Computed values

* ZrSiC2 [#186], (0001) plane strained biaxially by +2%: PET-OMat-S+D3(BJ) (machine-learned potential) strain energy per atom 9.772 meV/atom, average in-plane stress (σ_xx + σ_yy)/2 (tensile > 0) 5.730 GPa
* SnHgTeSe, freestanding sheet, uniaxial strain ε_yy = -1.5%, y in-plane and ⊥ shortest lattice vector: PET-OMat-S (machine-learned potential) strain energy per atom 1.398 meV/atom, uniaxial membrane stress (negative in compression) -0.698 N/m
* CoPtNi [#44], uniaxial strain ∥ [100]: +1.5%: EAM (force field) strain energy per atom 1.234 meV/atom, axial stress under uniaxial loading (tensile positive) 2.111 GPa
* ordered Mg0.25Cd0.5Zn0.25S [#156], under uniaxial strain of -3.6% in the [11-20] direction, other dimensions fixed: PBE strain energy per atom 8.169 meV/atom, axial stress under uniaxial loading (tensile positive) -3.064 GPa
* ZrMoN2 [#164], +1.5% biaxial strain parallel to (0001), zero out-of-plane strain: PBEsol strain energy per atom 8.939 meV/atom, average in-plane stress (σ_xx + σ_yy)/2 (tensile > 0) 9.091 GPa
* chalcopyrite CuBS2, +1% biaxial strain parallel to (001), zero out-of-plane strain: PBEsol strain energy per atom 1.860 meV/atom
* PbSiGe2 [#156], under uniaxial strain of -2.25% in the [11-20] direction, other dimensions fixed: SevenNet-l3i5 (machine-learned potential) strain energy per atom 3.311 meV/atom, axial stress under uniaxial loading (tensile positive) -1.702 GPa
* α-quartz silica, (0001) plane strained biaxially by +0.5%: non-SCC DFTB (tight binding) strain energy per atom 0.137 meV/atom, average in-plane stress (σ_xx + σ_yy)/2 (tensile > 0) 0.363 GPa